monoclinic Au8Ag2Pd in #12
functional: DFT (r2SCAN)
Pd 4d electron count per atom (filled states): 9.5
mean energy of the filled palladium 4d states measured from the Fermi level: -2.21 eV
Ag 4d electron count per atom (filled states): 9.9
mean energy of the filled silver 4d states measured from the Fermi level: -4.61 eV
Au 5d electron count per atom (filled states): 9.8
mean energy of the filled gold 5d states measured from the Fermi level: -4.27 eV

C2H5BrN6PbS in P21/c
functional: r2SCAN shifted to the HSE06 gap + SOC
absorption threshold for vertical transitions at α = 1 μm⁻¹: 3.74 eV
calculated offset of the absorption onset above the band gap: 0.02 eV
absorption threshold for vertical transitions at α = 10 μm⁻¹: 3.85 eV
direct contribution to the absorption coefficient at 589 nm: 0.00 per μm
ideal solar cell efficiency η (thickness L = 0.5 μm, direct absorption): 0.4 %

tetragonal Bi3AgPd12 in #123
functional: DFT (r2SCAN)
ħω_p: 2.23 eV
root-mean-square Fermi velocity: 3.43 ×10⁵ m/s
interconnect figure of merit ρλ: 37.3 ×10⁻¹⁶ Ω m²
lowest plasma frequency ωp: 1.96 eV
maximum plasma frequency: 2.35 eV
ρλ product along the best axis: 34.0 ×10⁻¹⁶ Ω m²

trigonal Cu2TbGdO4 in #164
functional: hybrid DFT (HSE06)
remark: 4f levels left out
calculated bandgap energy: 3.92 eV